Task: estimate the PBEsol+DMFT result for neutral Si on the Au site in Pd2AuSi4 [No. 166] (28-atom cell).
Answer: largest lasting moment of a d shell in the paramagnet 0.028 μB and largest instantaneous moment of a d shell 0.791 μB

Q: What does PBEsol+DMFT give for MnS2 [R-3m]?
A: The largest lasting moment of a d shell in the paramagnet is 2.813 μB and the largest instantaneous moment of a d shell is 3.105 μB.